{"compound": "bare θ-TaN(0001), ending in Ta", "system": "surface Ta atom (bonded to H and 3 N; level with the adsorbate-free surface's top heavy atom; one of 2 alike) beside reacted hexafluoroacetylacetone (enol) (split into C5HF6O2 (on Ta) and H (on Ta)), adsorption density 1.12 nm⁻²", "method": "r2SCAN ΔSCF on r2SCAN+rVV10 geometries", "remark": "its lab check passed, but had no case like this; the surface is metastable, as it has a lower form; other products may be lower", "E_B(Ta 4f7/2) − E_B(substrate Ta 4f7/2) [eV]": -0.71, "Ta 4f7/2 core-level shift excluding final-state screening, relative to the same line of the substrate [eV]": -0.27, "core-hole screening contribution to the Ta 4f7/2 BE shift relative to the substrate signal [eV]": -0.44}
{"compound": "α-cristobalite SiO2(101) surface with 4.9 single silanol groups per nm²", "system": "Ta atom (bonded to 5 Br, and to O of the surface) of intact adsorbed TaBr5, adsorption density 0.61 nm⁻²", "method": "r2SCAN ΔSCF on r2SCAN+rVV10 geometries", "remark": "not checked against measurements; less sure for a transition metal in a compound", "Ta 4f7/2 XPS peak shift in binding energy, referenced to Ta with 5 bonded Br neighbours in TaBr5 vapour [eV]": -0.83, "initial-state part of BE(Ta 4f7/2) − BE(4f7/2 of Ta bonded to 5 Br in TaBr5 gas) [eV]": -0.15, "final-state contribution to the Ta 4f7/2 core-level shift relative to Ta bonded to 5 Br in gas-phase TaBr5 [eV]": -0.68}